Calculated properties

With r2SCAN, we obtain for GaAlO3 (gallium aluminum oxide) (Pna21, orthorhombic) an energy above the convex hull of 30 meV per atom, a cohesive energy per atom of 5.66 eV atom⁻¹ and a mass density of 5.04 g/cm^3.
Calculations on Sn2SeS3 (Cm, monoclinic) with r2SCAN+SOC (remark: The undoped crystal's own electrons and holes change the coefficient by 10 μV/K or more up to 10¹⁸ per cm³ at 900 K, and the second set's often at heavier doping and lower temperature too. Those values hang on the gap, and on giving electrons and holes the same relaxation time. r2SCAN usually makes a gap too narrow. HSE06 gives these bands a gap of 1.79 eV) yield a Seebeck coefficient along the maximum-conductivity direction at zero doping and T = 900 K of -310 μV K⁻¹, a Seebeck coeff. (intrinsic, 2nd most conductive direction, 900 K) of -749 μV K⁻¹ and a thermoelectric power of the undoped crystal along its least conducting principal axis at 900 K of -190 μV K⁻¹.
Calculations on Cu2GeSeS2 (Imm2, orthorhombic) with r2SCAN yield an average vibrational frequency of the copper atoms of 118 1/cm, an average vibrational frequency of the germanium atoms of 189 1/cm, an average vibrational frequency of the selenium atoms of 152 1/cm and an average vibrational frequency of the sulfur atoms of 276 1/cm.
Calculations on Ca4IrO6 (calcium iridium oxide) (R-3c, rhombohedral) (at 600 K) with r2SCAN yield a median free path of the heat carriers of 8.1 nm, a median group velocity of heat-carrying phonons of 3.1 km s⁻¹ and a median τ of heat-carrying phonons of 1.9 ps.
Calculations on BaSb2B2O7 (R32, rhombohedral) with r2SCAN yield a per-axis rms displacement of Ba atoms from equilibrium at 0 K of 0.041 Å, a per-axis rms displacement of Sb atoms from equilibrium at 0 K of 0.035 Å, a per-axis rms displacement of B atoms from equilibrium at 0 K of 0.052 Å and a per-axis rms displacement of O atoms from equilibrium at 0 K of 0.061 Å.
With HSE06, we obtain for Li3VO4 (Pnma) a high-frequency dielectric constant of 2.92, a refractive index n of 1.71, a linear birefringence of 0.042, a sub-gap reflectivity R of 0.068 and an electronic polarizability αe of 7.99 Å³ per formula unit.
Calculations on NaYRuH6 (sodium yttrium ruthenium hydride) (F-43m, cubic) (at 600 K) with r2SCAN yield a phonon frequency at which cumulative κ_lat reaches 50% of the total of 99 1/cm and a phonon frequency at which cumulative κ_lat reaches 90% of the total of 149 1/cm.
With HSE06+SOC, we obtain for holes in KLiBeF4 (potassium lithium beryllium fluoride) (P63, hexagonal) (remark: The holes are so heavy that they may hop rather than move in bands, which the calculation assumes) a Seebeck coefficient α for a doping density of 1e+18/cm³ at 900 K of 892 μV K⁻¹, a Seebeck coefficient α for a doping density of 1e+19/cm³ at 900 K of 694 μV K⁻¹, a Seebeck coefficient α for a doping density of 1e+20/cm³ at 900 K of 495 μV K⁻¹ and a Seebeck coefficient α for a doping density of 1e+21/cm³ at 900 K of 296 μV K⁻¹.
With r2SCAN, we obtain for wurtzstannite copper zinc tin sulfide a total-energy difference E(nonpolar reference) − E(polar) of 177 meV per atom.
With r2SCAN, we obtain for Ca2BN2H (Pnma, orthorhombic) a vibrational Helmholtz free energy at 50 K of 95 meV per atom, a vibrational Helmholtz free energy at 100 K of 94 meV per atom, a vibrational Helmholtz free energy at 200 K of 86 meV per atom, a vibrational Helmholtz free energy at 298 K of 72 meV per atom, a vibrational Helmholtz free energy at 600 K of -2 meV per atom and a vibrational Helmholtz free energy at 1000 K of -151 meV per atom.
Calculations on LaAlWO6 (P312) with r2SCAN (remark: signs depend on the cell's orientation) yield a second-order NLO tensor element d22 of -4.11 pm/V.
With r2SCAN, we obtain for β-vanadium oxyphosphate (at 300 K) a 50% quantile of the κL-weighted phonon frequency distribution for a 100 nm grain size of 94 1/cm and a 90% quantile of the κL-weighted phonon frequency distribution for a 100 nm grain size of 369 1/cm.
Calculations on SrCa3Si2 (strontium calcium silicide) (Pmc21, orthorhombic) (at 300 K) with r2SCAN yield a phonon frequency at which cumulative κ_lat reaches 50% of the total of 49 1/cm and a phonon frequency at which cumulative κ_lat reaches 90% of the total of 175 1/cm.
With r2SCAN, we obtain for AgSc(SeO4)2 (C2/m, monoclinic) an average vibrational frequency of the silver atoms of 69 1/cm, an average vibrational frequency of the scandium atoms of 272 1/cm, an average vibrational frequency of the selenium atoms of 336 1/cm and an average vibrational frequency of the oxygen atoms of 437 1/cm.
Calculations on A15 Mo3Sn (Pm-3n, cubic) with PBEsol+SOC yield a TCR at room temperature of 0.37 % per K, a volume resistivity at 77 K of 2.3 micro-ohm cm, a resistivity of a 8 nm nanowire along the most favorable of the three axes at room temperature of 31 micro-ohm cm, a current-weighted carrier mean free path ℓ (300 K) of 5.8 nm, a Drude scattering time τ at room temperature of 10 fs and an electronic thermal conductivity from the Wiedemann–Franz law at room temperature of 41 W/mK.
Calculations on holes in YAgSe2 (yttrium silver selenide) (P212121, orthorhombic) with r2SCAN+SOC yield a highest power factor normalised by the relaxation time at 600 K with a Seebeck coefficient of magnitude no less than 100 microvolts per K of 7.9 ×10¹⁰ W/(m K² s).
With r2SCAN, we obtain for gallium antimonate (I41md, tetragonal) an ωLO,max of 779 1/cm.
Calculations on V2Si4O11 (P-1, triclinic) with r2SCAN+U and HSE06 yield an ωLO,max of 1282 1/cm.
With r2SCAN, we obtain for Nb2MoSn intermetallic (P42/mmc, tetragonal) a plasma frequency of 2.3 eV, a square root of the mean-square Fermi velocity of 0.28 ×10⁶ m/s, a ħω_ln of 19 meV, an Allen–Dynes root-mean-square phonon frequency ω2 of 22 meV, an electron-phonon coupling constant λ times mean square phonon energy of 280 meV² and a λ-weighted median phonon energy of 21 meV.
Calculations on LaRhSi2 (lanthanum rhodium silicide) (Cmcm, orthorhombic) with r2SCAN (remark: without LO-TO splitting) yield a highest Γ-point phonon frequency of 361 1/cm.
With HSE06+SOC, we obtain for electrons in minium (lead tetroxide) a Seebeck coefficient α for a doping density of 1e+18/cm³ at room temperature of -364 μV K⁻¹, a Seebeck coefficient α for a doping density of 1e+19/cm³ at room temperature of -178 μV K⁻¹ and a Seebeck coefficient α for a doping density of 1e+20/cm³ at room temperature of -54 μV K⁻¹.
With r2SCAN+rVV10, we obtain for Bi2GeSe4 (R3m, rhombohedral) a Ge–Se nearest-neighbor distance of 2.65 Å and a Bi–Se nearest-neighbor distance of 2.83 Å.
Calculations on Mg6TiO8 (magnesium titanium oxide) (Fm-3m, cubic) with r2SCAN yield a per-axis rms displacement of Mg atoms from equilibrium at 298 K of 0.069 Å, a per-axis rms displacement of Ti atoms from equilibrium at 298 K of 0.057 Å and a per-axis rms displacement of O atoms from equilibrium at 298 K of 0.065 Å.
Calculations on KNaMoO2F4 (P4/nmm, tetragonal) with r2SCAN+SOC (remark: The holes are so heavy that they may hop rather than move in bands, which the calculation assumes) yield an undoped thermopower S at 900 K with relaxation time inversely proportional to the DOS of 360 μV K⁻¹.
With r2SCAN, we obtain for strontium metatantalate (P-31m, trigonal) (remark: has imaginary modes) a largest imaginary phonon frequency of -17 1/cm and a frequency of the highest phonon mode of 768 1/cm.
Calculations on c-sodium tetraselenophosphate with r2SCAN+SOC yield an undoped thermopower S at 900 K with relaxation time inversely proportional to the DOS of -740 μV K⁻¹.
With r2SCAN, we obtain for InAlN2 (indium aluminum nitride) (Pmc21, orthorhombic) a root-mean-square displacement of nitrogen atoms along a at 298 K of 0.066 Å, an RMS atomic displacement (N, b axis, 298 K) of 0.066 Å and a square root of the c-axis mean-square displacement (MSD) of N at 298 K of 0.067 Å.
With r2SCAN+SOC, we obtain for holes in Sr4CaF10 (strontium calcium fluoride) (I4/m, tetragonal) a Seebeck coefficient α for a doping density of 1e+18/cm³ at 900 K of 943 μV K⁻¹, a Seebeck coefficient α for a doping density of 1e+19/cm³ at 900 K of 745 μV K⁻¹, a Seebeck coefficient α for a doping density of 1e+20/cm³ at 900 K of 547 μV K⁻¹ and a Seebeck coefficient α for a doping density of 1e+21/cm³ at 900 K of 351 μV K⁻¹.
With r2SCAN+SOC, we obtain for holes in Ga4Sb3As (I-42m, tetragonal) (remark: The undoped crystal's own electrons and holes change the coefficient by 10 μV/K or more up to 10¹⁸ per cm³ at 600 K and up to 10¹⁹ at 900 K, and the second set's often at heavier doping and lower temperature too. Those values, of which some even have their sign reversed, hang on the gap, and on giving electrons and holes the same relaxation time. r2SCAN usually makes a gap too narrow. HSE06 gives these bands a gap of 0.73 eV) a highest power factor normalised by the relaxation time at room temperature with a Seebeck coefficient of magnitude no less than 100 microvolts per K of 4.3 ×10¹⁰ W/(m K² s), a highest power factor normalised by the relaxation time at 600 K with a Seebeck coefficient of magnitude no less than 100 microvolts per K of 15 ×10¹⁰ W/(m K² s) and a highest power factor normalised by the relaxation time at 900 K with a Seebeck coefficient of magnitude no less than 100 microvolts per K of 36 ×10¹⁰ W/(m K² s).
With r2SCAN, we obtain for BiGaCrO6 (bismuth gallium chromium oxide) (P42nm, tetragonal) (at 300 K) an a-axis κph within one 100 nm crystallite of 5.5 W/mK, a grain-interior phonon thermal conductivity parallel to b at 100 nm grain size of 5.5 W/mK and a lattice thermal conductivity along the c axis within a single 100 nm grain of 4.4 W/mK.
With r2SCAN, we obtain for Tl2Ti(IO3)6 (R-3, rhombohedral) a frequency of the highest phonon mode of 848 1/cm, an arithmetic mean of the phonon frequencies of 321 1/cm, a θD (from mean phonon frequency) of 616 K, a widest gap in the phonon density of states of 126 1/cm, a zero-point energy of 59.8 meV per atom and a gravimetric heat capacity at constant volume (298 K) of 0.352 kJ/(kg K).
Calculations on γ-molybdenum monocarbide (at 600 K) with r2SCAN (remark: metallic, and in good metals electrons carry most of the heat; by r2SCAN, their part is 87 W/(m K) at 300 K; the lattice part leaves out scattering by electrons, so may be too high) yield an a-axis phonon thermal conductivity κph of 99 W/mK, a κph ∥ b of 99 W/mK and a κL along c of 110 W/mK.